DFT results

HSE06 on r2SCAN geometries run on amorphous InGaZnO4 (cooled at 3 K/ps), O atom (bonded to 1 In and 3 Zn; 3.05 Å from the defect) at an O vacancy (charge +2; the missing O was bonded to 1 In and 2 Ga; nearest metals Ga at 2.4 Å, Zn at 2.7 Å, Ga at 2.7 Å, In at 2.8 Å and Zn at 2.8 Å) (remark: such values missed their lab check; a learned potential made the glass; the sign means little, as η is near 1) finished: quadrupole coupling C_Q of ¹⁷O = -3.59 MHz